substrate-free ZrO₂ film 8 cation layers thick, cut parallel to the (110) plane of the tetragonal P42/nmc crystal, indexed on a 3.6 × 3.6 × 5.2 Å cell, with 2 H2O taken up on each face per 26 Å² cell
functional: HSE06 on r2SCAN+rVV10 geometries
remark: not checked against measurements; sensitive to the arrangement of H; the k-mesh can miss a band edge
E_vac − E_VBM averaged over both surfaces: 6.73 eV
average electron affinity (EA) of the top and bottom surfaces: 0.99 eV
computed band gap Eg (counting any surface states): 5.74 eV